With DD-RSH-CAM, we obtain for germanium-site ruthenium in alpha-quartz GeO2 (P3121) a lower limit of the stable charge states of -3 e. With ωB97M-V//ωB97X-D3(BJ), we obtain for the gas-phase dissociation NHiPr → (CH3)2CNH + H (parent molecule: isopropylaminyl radical) (remark: not checked against measurements) a bond dissociation energy at 0 K of 0.97 eV. With r2SCAN, we obtain for the 12 non-hydroxyl O atoms (those within 4 Å of the defect) at interstitial H (charge -1; as a hydroxyl; nearest metals In at 2.4 Å, In at 2.5 Å, In at 2.6 Å, In at 2.7 Å and In at 2.9 Å) in amorphous indium gallium zinc oxide with an atomic ratio of In:Ga:Zn = 10:1:1 (remark: not checked against measurements; a learned potential made the glass; the structure isn't a minimum in HSE06; it may ionize in a larger cell; metals trap two of the electrons, and in HSE06 such forms are almost never as stable as charge +1; includes a lasting rearrangement of the glass; without the cell's charged background, about 0.2 eV higher per unit of positive charge) an average initial-state O 1s core-level binding energy shift relative to the same atoms in the defect-free structure of 0.04 eV. With LAK on r2SCAN geometries, we obtain for an In atom (bonded to 6 O at 2.10 to 2.35 Å) in amorphous indium gallium zinc oxide with an atomic ratio of In:Ga:Zn = 2:2:1 (quenched sample no. 1, free of defects) (remark: such values missed their lab check, which had only other elements; a learned potential made the glass; the sign means little, as η is near 1) a C_Q(¹¹⁵In) of 132 MHz. With r2SCAN ΔSCF on r2SCAN+rVV10 geometries, we obtain for a surface O atom (bonded to H and Si, and to Ti of the adsorbate; 0.4 Å below the adsorbate-free surface's top heavy atom) beside intact adsorbed TiF4 on OH-terminated amorphous SiO2 (4.1 OH nm⁻²) (θ = 0.69 nm⁻²) (remark: its lab check passed, but had no case like this; one small patch, and a learned potential made the glass; the surface is metastable, as it has a lower form) an O 1s binding energy (referenced to the vacuum level of the adsorbate-free surface, calibrated to one measured line) of 539.53 eV, an E_B(O 1s) − E_B(substrate O 1s) of 1.33 eV, an O 1s CLS in the initial-state approximation, relative to the substrate peak of 0.90 eV and a relaxation contribution to the O 1s chemical shift with respect to the substrate peak of 0.43 eV. With rev-vdW-DF2, we obtain for SiH3Br adsorbed on the (110) facet of Mo3Si with Si as the terminating layer (remark: some starts fell apart, so it may be short-lived) an adsorption zero-point energy difference, adsorbed minus free state of 0.01 eV, a net Bader charge of the adsorbate of -0.44 e, an adsorption-induced work function change at a coverage of one adsorbate per 1.35 nm² of 0.18 eV and a highest harmonic vibrational frequency of the adsorbate of 2136 cm⁻¹. Calculations on plasma-free ALD of Rh metal on Rh(111) by successive pulses of RhH(PF3)4, O2 and CH3OH (doses: 10 Pa for 2 s then 100 Pa for 10 s then 100 Pa for 10 s, with 5 s purges) with a mean-field microkinetic model on RPBE//rev-vdW-DF2 (worse than guessing on published processes) (remark: this model missed its lab check; etching; that may be false, as this functional puts deposition too far uphill; the outcome rests on a by-product's vapour pressure, which is very unsure; etching may be this functional's error) yield a net growth per cycle (GPC) of Rh at 400 °C of -1.5 atoms/nm². Calculations on the model's 2 O atoms bonded to three Al and one W in the amorphous Al2O3 in a stack of sandwich of non-crystalline Al2O3 between tungsten (110) slabs enriched in oxygen by 6.2 atoms per nm² with PBEsol on r2SCAN geometries (remark: atoms' shifts narrowly missed their lab check; one small model of the interface; the stack has a lower, rebuilt form; the shift's zero is unsure by a few tenths of an eV) yield an O 1s ΔBE (initial state, mean) vs. the a-Al2O3 average at 3–5.5 Å from the metal of 0.27 eV, a lowest initial-state O 1s chemical shift referenced to the mean peak position in amorphous Al2O3 between 3 and 5.5 Å from the metal of 0.26 eV and a highest oxygen 1s core-level binding-energy shift (initial state) from the average over the amorphous Al2O3 region 3 to 5.5 Å from the metal of 0.28 eV.